Simulation summary

first transition state in the aqueous cleavage of the Si-O bond of SiF3-OAl(OH)2(H2O) (a cluster model of a silicate of Al) by H3PO4, 3 further explicit waters, etchant at 1 mol/L, associative path; at this point: Si-O forms and H transfer
functional: B3LYP-D4/C-PCM
silicon–oxygen separation along the bond to the leaving group: 1.561 Å
imaginary frequency magnitude: 41 1/cm
internuclear distance of the nascent Si–O bond: 2.378 Å
angle between the forming bond and the leaving-group bond: 87 °

alpha-SnO [P4/nmm], interstitial Si
functional: HSE06 hybrid DFT
Si–O nearest-neighbour bond length for charge +2: 1.74 Å

GaAs [F-43m, no. 216], ordered substitutional alloy with Sb occupying 1/8 of the As sites, F-43m Ga8As7Sb cell, zero net charge, [111] tensile loading, transverse and shear stresses relaxed
functional: HSE06 on r2SCAN geometries
remark: not checked against measurements; a rough estimate, from a coarse k-mesh; earlier instabilities weren't tested
theoretical tensile strength (estimated at the strain of the r2SCAN stress peak): 12.2 GPa

clean RuO2(110) surface, ordered monolayer of the amine C4H11N (R-NH2 → RNH2*, R = butyl)
functional: r2SCAN+rVV10 on rev-vdW-DF2 geometries
remark: this kind of calculation missed its lab check; r2SCAN+rVV10's magnetism here may be an artefact; at one density or more, without spin, though the layer may be magnetic
coverage Γ of lowest E per molecule (tested at 2.55, 3.4 and 5.1): 2.55 molecules/nm²

BNH3F3(cr), molecular crystal, orthorhombic, Pbca, Z = 8
functional: PBE0-D4//rev-vdW-DF2
remark: the same calculation in rev-vdW-DF2 missed its lab check on differences between like compounds; the molecule's bonding changes as it leaves the crystal
electronic energy change on sublimation (no vibrational terms): 117.8 kJ/mol
heat of sublimation at 298 K: 111.7 kJ/mol
D4 London dispersion contribution to the sublimation energy (no vibrations): 30.2 kJ/mol

gas-phase electron-impact dissociative ionization TaF4(OH) + e⁻ → OH⁺ + TaF4 + 2e⁻
functional: CCSD(T)//ωB97X-D3(BJ)
remark: not checked against measurements
thermochemical threshold at 0 K: 17.94 eV

4H-SiC [P6_3mc, no. 186], Cl–As complex (Cl_C–As_Si), C(h) and Si(h) sites, M = 0 μB (q = 0) and 1 μB (q = -1)
functional: r2SCAN meta-GGA
remark: depends on the cell's size; one charge would lose its carrier to a band
mass-weighted displacement ΔQ between charge states 0 and -1: 1.40 amu^½ Å
max. atomic displacement, 0/-1: 0.24 Å

Ca-Mo co-doped m-ZrO2 (P21/c), 6.25 cat% Ca and 6.25 cat% Mo, 0 GPa, Zr28Ca2Mo2O64 quasirandom supercell, single configuration
functional: r2SCAN+rVV10
one third of the trace of the static dielectric tensor at fixed strain: 21.6
lowest principal static dielectric constant at constant strain: 17.3
intermediate principal value of the clamped static dielectric tensor: 23.3
largest principal static relative permittivity ε^S: 24.3

adsorbate-free Mo(110), band of the bend of NH bonded to three Mo (2 modes per cell) at the reacting site after the step NH2* → NH* + H* (earlier: NH2 is adsorbed alone), cell area 1.1 nm²
functional: rev-vdW-DF2
remark: such values missed their lab check in r2SCAN+rVV10; the product may have lower forms
intensity-weighted band centre (harmonic): 654 1/cm

clean RuAl(110), N atom (in C2H5N; bonded to 2 C, and to Al and Ru of the surface) of reacted Ta(NMe2)5 (split into C8H24N4Ta (on Al and Ru), C2H5N (on Al and Ru) and H (on Ru)), 1.00 nm⁻² coverage
functional: r2SCAN ΔSCF on r2SCAN+rVV10 geometries
remark: not checked against measurements; other products may be lower
core-level N 1s binding-energy shift (relative to N bonded to 2 C and Ta in gaseous Ta(NMe2)5, a mean over 5 such atoms, after adding the adsorbate-free surface's work function): 0.70 eV
initial-state part of the N 1s shift (relative to N bonded to 2 C and Ta in gaseous Ta(NMe2)5, a mean over 5 such atoms, after adding the adsorbate-free surface's work function): 3.02 eV
final-state (screening) part of the N 1s shift (relative to N bonded to 2 C and Ta in gaseous Ta(NMe2)5, a mean over 5 such atoms, after adding the adsorbate-free surface's work function): -2.32 eV

the transition state in the aqueous oxidation of the Si-Si bond of SiH(OSiH3)(SiH3)-SiH3 (a cluster model of silicon's native oxide) by ClO⁻, 3 further explicit waters, etchant at 1 mol/L, one-step oxidation; at this point: 2 Si-O bonds form, Si-Si breaks and O-Cl breaks
functional: ωB97M-V/SMD//B3LYP-D4
WBI of the Si–Si bond to the leaving group: 0.93
IAO charge on the central Si atom: 0.76 e
charge of the departing Si atom in the intrinsic atomic orbital basis: 0.33 e
forming-bond Si–O Wiberg index: 0.17

wurtzite ZnO [P6_3mc, no. 186], Mg–Al complex (Mg_Zn–Al_Zn), charge +1, Cs symmetry, local vibrational mode: the highest of 9
functional: RPBE at r2SCAN's lattice
remark: its lab check passed, but had no case like this
ν_harm: 699 1/cm

adsorbate-free W(110), Co atom (in C11H10Co2O5; bonded to 4 C and Co, and to 2 W of the surface) of the adsorbed product of the step CCTBA → CO* + C11H10Co2O5* (CCTBA dissociates at its Co-C bond), 0.88 nm⁻² coverage
functional: RPBE ΔSCF on r2SCAN+rVV10 geometries
remark: its lab check passed, but had no case like this; its calibration, in a metal, may not carry over; the product may have lower forms; less sure for a transition metal in a compound
binding energy of the Co 2p3/2 photoemission line (zero at the Fermi level, calibrated using one measured line): 778.94 eV

monoclinic HfO2, N–In complex (N_O–In_Hf), charge -1, spin 1/2, on the O site with 3 Hf at a mean 2.08 Å, about C1 symmetry, nucleus: O with 4 Hf at 2.14 to 2.26 Å, 2.99 Å from the atom with the most spin
functional: DD-PBE0 on HSE06 geometries
remark: this charge is never the stable one
isotropic ¹⁷O HFCC: -4.74 MHz
electron–nuclear dipolar coupling constant T for ¹⁷O (A∥ = A_iso + 2T): -2.28 MHz
integrated spin magnetization in the atom's Voronoi volume: 0.014 electrons

a-InGaO (In:Ga = 1:5), H atom (neighbours Ga at 1.54 Å (which has 4 O); nearest O at 2.47 and 2.50 Å) at interstitial H (charge -1; as H on metal; nearest metals Ga at 1.5 Å, Ga at 2.3 Å, Ga at 2.9 Å, Ga at 3.3 Å and In at 3.4 Å)
functional: HSE06 on r2SCAN geometries
remark: such values missed their lab check, which had only other elements; a learned potential made the glass; usually not the lowest form at this charge
C_Q (e²qQ/h) of ²H: 0.088 MHz
η (EFG): 0.12

a-GaZnO (Ga:Zn = 1:2), O atom (bonded to 1 Ga and 2 Zn; 2.83 Å from the defect) at an O vacancy with one H 2.1 Å away (charge +1; as H on metal; the missing O was bonded to 3 Ga; the metals nearest to the vacant site are Ga at 1.9 Å, Ga at 2.2 Å, Ga at 2.4 Å, Zn at 2.6 Å and Zn at 2.7 Å)
functional: HSE06 on r2SCAN geometries
remark: such values missed their lab check; a learned potential made the glass
¹⁷O quadrupole coupling C_Q (eQV_zz/h): 4.35 MHz

the reaction CH2CHCHC* → CHCHCHC* + H* on Ir(100)
functional: r2SCAN+rVV10//rev-vdW-DF2
remark: not checked against measurements
reaction energy relative to isolated adsorbed species, without coadsorbate interactions: -0.54 eV

second intermediate (Int2) in aqueous OH⁻ cleavage of the Si-Si bond in the SiH(SiH3)2-SiH3 silicon cluster model, 4 further explicit waters, etchant at 1 mol/L, associative path; at this point: with the bond broken and a new group on the center
functional: ωB97M-V/SMD//B3LYP-D4
IAO charge on the central Si atom: 0.66 e
charge of the departing Si atom in the intrinsic atomic orbital basis: -0.20 e
Wiberg index of the Si–O bond just formed: 0.74

interstitial O at the (11-21)[1-100] symmetric tilt grain boundary in hcp Ti, 0.25 nm² of GB area per O atom, stretched perpendicular to the GB plane at 0 K, in-plane lattice parameters fixed, bicrystal of 36 sites, 5.1 Å minimum width, GBs 13 Å apart, strain measured from the undoped bicrystal length, tension taken as positive
functional: r2SCAN meta-GGA
remark: a lower structure of the boundary may exist; the cell's two boundaries interact; the boundary hardly binds this guest, so it's unlikely to reach this coverage; a rearranged structure's, as it has already given way in part
normal component of stress at 30% extension: 17.9 GPa

B absorbed interstitially beneath the Si-terminated RhSi(011) surface (MnP-type structure), with b < a < c, B loading of 1.3 atoms/nm², energetically preferred site 2.15 to 4.3 Å deep
functional: rev-vdW-DF2
maximum displacement of the host atoms: 0.36 Å
energy cost of distorting the host lattice: 0.85 eV

hydroxyl-covered (0001) face of hexagonal La2O3 with an areal density of 10.0 OH nm⁻², reaction O-H* + O-La(OH)2* → (O)2La(OH)* + H2O (condensation; following O-H* + LaCp3 → O-La(C5H5)2* + CpH and then O-La(C5H5)2* + H2O → O-La(C5H5)(OH)* + CpH and then O-La(C5H5)(OH)* + H2O → O-La(OH)2* + CpH; the grafted La is bonded to one O and two OH of the surface), 1.20 nm² surface cell
functional: transition-state theory on ωB97M-V//r2SCAN+rVV10
remark: not checked against measurements; the products lie above the transition state
base-10 logarithm of the barrier-crossing rate constant in s⁻¹ at 100 °C: 1.1
base-10 logarithm of the barrier-crossing rate constant in s⁻¹ at 200 °C: 3.3
base-10 logarithm of the barrier-crossing rate constant in s⁻¹ at 300 °C: 4.6
base-10 logarithm of the barrier-crossing rate constant in s⁻¹ at 400 °C: 5.6

molybdenite (MoS2) [P6_3/mmc, no. 194], O–Nb complex (O_S–Nb_Mo), 2H polytype, at the measured lattice, charge -1, atom: Nb with 1 O at 2.08 Å and 5 S at 2.44 to 2.45 Å, part of the defect
functional: HSE06 ΔSCF on r2SCAN geometries
remark: such values missed their lab check, which had only other elements
Nb 3d XPS chemical shift vs. Nb on the Mo site (q = -1): 0.26 eV

cubic SrTiO3 (Pm-3m) with Ge/(Ge+Ti) = 12.5% (2.1×10²¹ cm⁻³), neutral dopants arranged periodically, cell fixed to the undoped r2SCAN cell
functional: r2SCAN meta-GGA
remark: not checked against measurements
average linear lattice expansion if the cell were free to relax: -0.332 %
(Δa/a)/N_dopant: -1.58 Å^3
calculated Eg(strained) − Eg(unstrained) for the dopant-induced lattice strain alone: 0.022 eV

α-quartz SiO2 [P3_221, no. 154], Sn–Al complex (Sn_Si–Al_Si), μ_tot(q = -1) = 0 μB, μ_tot(q = -2) = 1 μB
functional: HISS + one-dimensional multiphonon theory with HSE06 coupling
remark: the same atoms are lower as another defect; the pair isn't bound at some charges; the repulsion is overstated; such values missed their lab check badly, and real capture can be far faster
electron capture cross-section σn at 300 K via direct multiphonon emission, defect charge q = -1 before capture: 8e-22 cm²